When Cd2MgSTe2 (P3m1) is calculated with GGA-PBEsol, the elastic stiffness constant C13 is 30.58 GPa, the elastic stiffness constant C33 is 72.91 GPa, the elastic stiffness constant C44 is 10.75 GPa, the Poisson's ratio (Voigt–Reuss–Hill average) is 0.359, the polycrystalline longitudinal elastic wave velocity vl is 3.557 km/s and the transverse acoustic velocity vT in polycrystalline form is 1.667 km/s.